Calculated properties

formula, symmetry, case, method, remark, result
titanium aluminide (TiAl), #123, "cleavage along the (100) plane, L10 structure, cut between atomic planes 1.99 Å apart, with Ti and Al outermost on both sides", r2SCAN meta-GGA, r2SCAN probably overstates the clean faces' magnetism, decohesion energy without relaxation at a separation of 0.15 Å beyond the equilibrium interplanar spacing 0.082 J m⁻²; decohesion energy without relaxation at a separation of 0.3 Å beyond the equilibrium interplanar spacing 0.290 J m⁻²; decohesion energy without relaxation at a separation of 0.45 Å beyond the equilibrium interplanar spacing 0.553 J m⁻²; decohesion energy without relaxation at a separation of 0.6 Å beyond the equilibrium interplanar spacing 0.869 J m⁻²; decohesion energy without relaxation at a separation of 0.71 Å beyond the equilibrium interplanar spacing 1.115 J m⁻²; decohesion energy without relaxation at a separation of 0.8 Å beyond the equilibrium interplanar spacing 1.323 J m⁻²
gallium(III) nitride (GaN), #186, "(10-10) cleavage with P replacing N atoms at the fracture plane, wurtzite structure, 1.51 P per nm² or 1 per 4 primitive cells of the plane, neutral cell, cut between atomic planes 1.84 Å apart, with Ga and N outermost on both sides", r2SCAN meta-GGA, -, rigid separation energy in the large-separation limit 4.487 J m⁻²
iridium (Ir), #225, "(111) cleavage with Cu replacing Ir atoms at the fracture plane, 3.91 Cu per nm² or 1 per 4 primitive cells of the plane, neutral cell, cut between atomic planes 2.22 Å apart", r2SCAN meta-GGA, -, rigid separation energy in the large-separation limit 5.014 J m⁻²
titanium trialuminide (TiAl3), #139, "cleavage along the (101) plane, D022 structure, cut between atomic planes 0.87 Å apart, with Al outermost on both sides", r2SCAN meta-GGA, r2SCAN probably overstates the clean faces' magnetism, decohesion energy without relaxation at a separation of 1.05 Å beyond the equilibrium interplanar spacing 2.089 J m⁻²; decohesion energy without relaxation at a separation of 1.4 Å beyond the equilibrium interplanar spacing 2.757 J m⁻²; decohesion energy without relaxation at a separation of 1.9 Å beyond the equilibrium interplanar spacing 3.392 J m⁻²; decohesion energy without relaxation at a separation of 2.6 Å beyond the equilibrium interplanar spacing 3.835 J m⁻²; decohesion energy without relaxation at a separation of 3.6 Å beyond the equilibrium interplanar spacing 4.072 J m⁻²; rigid separation energy in the large-separation limit 4.179 J m⁻²